Simulation summary

[optB86b-vdW] MoCl₆ in P3̄1m, at 2 GPa: frequency of the lowest Γ-point optical mode (negative values denote imaginary frequencies) = 96.01 1/cm
[DFT (r2SCAN)] Cd2Zn5S5Te2 in R3m: reciprocal of the direction-averaged inverse hole effective mass = 0.322 m₀
[MACE-MPA-0 (machine-learned potential)] ZnAuHf₄ in Cmmm (remark: without LO-TO splitting): maximum zone-center phonon frequency (no LO-TO splitting) = 148 1/cm
[DFT (PBEsol)] Tl₂Ba₃O₅Se in P4/mmm: volume per atom = 19.7 A^3/atom